amorphous InGaZnO4, In atom (bonded to 6 O; 2.83 Å from the defect) at interstitial H (charge +1; as a hydroxyl; nearest metals Ga at 2.3 Å, Zn at 2.6 Å, In at 2.8 Å, In at 2.9 Å and In at 3.0 Å) by DFT-r2SCAN (remark: such values missed their lab check, which had only other elements; a learned potential made the glass; includes a lasting rearrangement of the glass) => ¹¹⁵In quadrupolar coupling constant C_Q 177 MHz, EFG asymmetry parameter η 0.31
non-crystalline In-Ga oxide of metal composition In:Ga = 2:1, In atom (bonded to 5 O at 2.09 to 2.52 Å), quenched, defect-free, sample ID 2 by DFT-r2SCAN (remark: such values missed their lab check, which had only other elements; a learned potential made the glass) => ¹¹⁵In quadrupolar coupling constant C_Q -218 MHz, EFG asymmetry parameter η 0.80
amorphous In-Ga-Zn oxide (In:Ga:Zn = 1:2:1), In atom (bonded to 6 O; 2.68 Å from the defect) at interstitial H (charge +1; as a hydroxyl; nearest metals Ga at 2.4 Å, In at 2.6 Å, In at 2.7 Å, In at 2.9 Å and In at 3.0 Å) by HSE06 on r²SCAN geometries (remark: such values missed their lab check, which had only other elements; a learned potential made the glass) => ¹¹⁵In quadrupolar coupling constant C_Q -139 MHz
amorphous oxide with a metal composition of In:Ga:Zn = 4:2:3, In atom (bonded to 6 O; 3.09 Å from the defect) at interstitial H (charge +1; as a hydroxyl; nearest metals Ga at 2.3 Å, Zn at 2.4 Å, Ga at 2.8 Å, In at 3.1 Å and Zn at 3.2 Å) by HSE06 on r²SCAN geometries (remark: such values missed their lab check, which had only other elements; a learned potential made the glass) => ¹¹⁵In quadrupolar coupling constant C_Q -150 MHz
non-crystalline In-Ga oxide of metal composition In:Ga = 3:1, In atom (bonded to 5 O and 1 H; to 5 O without the defect; 2.01 Å from the defect) at an O vacancy holding one H (charge -1; as H on metal; the missing O was bonded to 3 In and 1 Ga; nearest metals In at 2.0 Å, Ga at 2.1 Å, In at 2.5 Å, In at 3.3 Å and In at 3.6 Å) by DFT-r2SCAN (remark: such values missed their lab check, which had only other elements; a learned potential made the glass; it may ionize in a larger cell; metals trap two of the electrons, and in HSE06 such forms are almost never as stable as charge +1; includes a lasting rearrangement of the glass) => ¹¹⁵In quadrupolar coupling constant C_Q -209 MHz, EFG asymmetry parameter η 0.67
amorphous oxide with a metal composition of In:Ga:Zn = 10:1:1, In atom (bonded to 6 O at 2.05 to 2.28 Å), quenched, defect-free, sample ID 2 by LAK on r²SCAN geometries (remark: such values missed their lab check, which had only other elements; a learned potential made the glass) => ¹¹⁵In quadrupolar coupling constant C_Q -321 MHz
amorphous oxide with a metal composition of In:Ga:Zn = 2:1:1, In atom (bonded to 6 O; 3.69 Å from the defect) at an O vacancy (charge 0; the missing O was bonded to 2 In, 1 Ga and 1 Zn; nearest metals Zn at 1.4 Å, In at 2.3 Å, In at 2.4 Å, Ga at 2.4 Å and Zn at 3.5 Å) by DFT-r2SCAN (remark: such values missed their lab check, which had only other elements; a learned potential made the glass; it may ionize in a larger cell) => ¹¹⁵In quadrupolar coupling constant C_Q 205 MHz, EFG asymmetry parameter η 0.29
amorphous oxide with a metal composition of In:Ga:Zn = 1:3:2, In atom (bonded to 5 O; to 6 O without the defect; 2.40 Å from the defect) at an O vacancy (charge +2; the missing O was bonded to 1 In, 1 Ga and 1 Zn; nearest metals In at 2.4 Å, Zn at 2.4 Å, Ga at 3.2 Å, Ga at 3.3 Å and In at 3.4 Å) by DFT-r2SCAN (remark: such values missed their lab check, which had only other elements; a learned potential made the glass; includes a lasting rearrangement of the glass) => ¹¹⁵In quadrupolar coupling constant C_Q -151 MHz, EFG asymmetry parameter η 0.85
non-crystalline In-Zn oxide of metal composition In:Zn = 5:1, In atom (bonded to 6 O; 3.88 Å from the defect) at an O vacancy (charge 0; the missing O was bonded to 4 In; nearest metals In at 2.1 Å, In at 2.2 Å, In at 2.6 Å, In at 2.7 Å and Zn at 3.3 Å) by LAK on r²SCAN geometries (remark: such values missed their lab check, which had only other elements; a learned potential made the glass; the structure isn't a minimum in HSE06) => ¹¹⁵In quadrupolar coupling constant C_Q 152 MHz
amorphous oxide with a metal composition of In:Ga:Zn = 5:1:6, In atom (bonded to 5 O; to 6 O without the defect; 3.25 Å from the defect) at interstitial H (charge -1; as H on metal; nearest metals In at 1.9 Å, In at 1.9 Å, In at 2.8 Å, Zn at 3.0 Å and Zn at 3.2 Å) by DFT-r2SCAN (remark: such values missed their lab check, which had only other elements; a learned potential made the glass; usually not the lowest form at this charge) => ¹¹⁵In quadrupolar coupling constant C_Q -340 MHz, EFG asymmetry parameter η 0.85
non-crystalline In-Ga oxide of metal composition In:Ga = 1:1, In atom (with a share of the trapped electrons; neighbours O at 2.10, 2.13, 2.28, 2.28 and 2.40 Å; nearest metal Ga at 2.76 Å; 1.99 Å from the defect) at an O vacancy (charge 0; the missing O was bonded to 3 In and 1 Ga; nearest metals Ga at 1.7 Å, In at 2.0 Å, In at 2.5 Å, In at 2.7 Å and In at 3.2 Å) by LAK on r²SCAN geometries (remark: such values missed their lab check, which had only other elements; a learned potential made the glass; it may ionize in a larger cell; the sign means little, as η is near 1) => ¹¹⁵In quadrupolar coupling constant C_Q 260 MHz, EFG asymmetry parameter η 0.99
non-crystalline In-Zn oxide of metal composition In:Zn = 1:1, In atom (bonded to 5 O; 3.51 Å from the defect) at interstitial H (charge -1; as a hydroxyl; nearest metals Zn at 2.2 Å, Zn at 2.4 Å, In at 2.6 Å, In at 2.6 Å and In at 2.7 Å) by DFT-r2SCAN (remark: such values missed their lab check, which had only other elements; a learned potential made the glass; metals trap two of the electrons, and in HSE06 such forms are almost never as stable as charge +1; includes a lasting rearrangement of the glass) => ¹¹⁵In quadrupolar coupling constant C_Q -60 MHz, EFG asymmetry parameter η 0.86
amorphous oxide with a metal composition of In:Ga:Zn = 4:1:1, In atom (bonded to 5 O; 2.74 Å from the defect) at interstitial H (charge -1; as a hydroxyl; nearest metals Ga at 2.3 Å, In at 2.4 Å, In at 2.6 Å, Zn at 2.7 Å and In at 2.7 Å) by HSE06 on r²SCAN geometries (remark: such values missed their lab check, which had only other elements; a learned potential made the glass; metals trap two of the electrons, and in HSE06 such forms are almost never as stable as charge +1) => ¹¹⁵In quadrupolar coupling constant C_Q -212 MHz
amorphous In2O3, In atom (bonded to 5 O; to 6 O without the defect; 2.55 Å from the defect) at an O vacancy (charge +2; the missing O was bonded to 4 In; nearest metals In at 2.0 Å, In at 2.4 Å, In at 2.5 Å, In at 2.7 Å and In at 3.2 Å) by LAK on r²SCAN geometries (remark: such values missed their lab check, which had only other elements; a learned potential made the glass; includes a lasting rearrangement of the glass) => ¹¹⁵In quadrupolar coupling constant C_Q 318 MHz
amorphous oxide with a metal composition of In:Ga:Zn = 5:1:3, In atom (bonded to 5 O and 1 H; to 6 O without the defect; 2.02 Å from the defect) at an O vacancy holding one H (charge -1; as H on metal; the missing O was bonded to 3 In and 1 Zn; nearest metals In at 1.9 Å, Zn at 2.3 Å, In at 2.3 Å, In at 2.5 Å and In at 3.7 Å) by HSE06 on r²SCAN geometries (remark: such values missed their lab check, which had only other elements; a learned potential made the glass; it may ionize in a larger cell; metals trap two of the electrons, and in HSE06 such forms are almost never as stable as charge +1) => ¹¹⁵In quadrupolar coupling constant C_Q 96 MHz
amorphous oxide with a metal composition of In:Ga:Zn = 3:1:2, In atom (bonded to 6 O; 3.58 Å from the defect) at an O vacancy holding two H (charge +2; as one H on metal and a hydroxyl; the missing O was bonded to 1 In, 1 Ga and 2 Zn; nearest metals Zn at 1.7 Å, Ga at 2.0 Å, Zn at 2.1 Å, In at 3.0 Å and Ga at 3.4 Å) by LAK on r²SCAN geometries (remark: such values missed their lab check, which had only other elements; a learned potential made the glass; includes a lasting rearrangement of the glass; the sign means little, as η is near 1) => ¹¹⁵In quadrupolar coupling constant C_Q 304 MHz
amorphous In-Ga-Zn oxide (In:Ga:Zn = 1:1:2), In atom (bonded to 6 O; 3.99 Å from the defect) at an O vacancy holding two H (charge +2; as one H on metal and a hydroxyl; the missing O was bonded to 2 In and 2 Zn; nearest metals Zn at 1.8 Å, In at 2.1 Å, In at 2.4 Å, Zn at 3.0 Å and Ga at 3.4 Å) by HSE06 on r²SCAN geometries (remark: such values missed their lab check, which had only other elements; a learned potential made the glass) => ¹¹⁵In quadrupolar coupling constant C_Q 329 MHz
amorphous oxide with a metal composition of In:Ga:Zn = 1:1:4, In atom (bonded to 6 O; 3.32 Å from the defect) at interstitial H (charge -1; as H on metal; nearest metals Ga at 1.5 Å, In at 2.3 Å, Zn at 2.5 Å, Zn at 2.5 Å and Zn at 3.1 Å) by LAK on r²SCAN geometries (remark: such values missed their lab check, which had only other elements; a learned potential made the glass; usually not the lowest form at this charge; includes a lasting rearrangement of the glass) => ¹¹⁵In quadrupolar coupling constant C_Q 183 MHz
amorphous oxide with a metal composition of In:Ga:Zn = 3:1:1, In atom (bonded to 5 O; 2.76 Å from the defect) at interstitial H (charge +1; as a hydroxyl; nearest metals In at 2.5 Å, Zn at 2.6 Å, In at 2.8 Å, In at 2.8 Å and Zn at 2.8 Å) by HSE06 on r²SCAN geometries (remark: such values missed their lab check, which had only other elements; a learned potential made the glass; includes a lasting rearrangement of the glass; the sign means little, as η is near 1) => ¹¹⁵In quadrupolar coupling constant C_Q -199 MHz
amorphous oxide with a metal composition of In:Ga:Zn = 2:1:3, In atom (bonded to 5 O; 3.41 Å from the defect) at interstitial H (charge -1; as H on metal; nearest metals Ga at 1.7 Å, Zn at 2.0 Å, Zn at 2.4 Å, Zn at 2.8 Å and Zn at 3.2 Å) by DFT-r2SCAN (remark: such values missed their lab check, which had only other elements; a learned potential made the glass; usually not the lowest form at this charge) => ¹¹⁵In quadrupolar coupling constant C_Q 207 MHz, EFG asymmetry parameter η 0.13
amorphous In-Zn oxide (In:Zn = 1:2), In atom (bonded to 5 O at 2.03 to 2.32 Å), defect-free, quenched sample 1 by HSE06 on r²SCAN geometries (remark: such values missed their lab check, which had only other elements; a learned potential made the glass; the sign means little, as η is near 1) => ¹¹⁵In quadrupolar coupling constant C_Q -329 MHz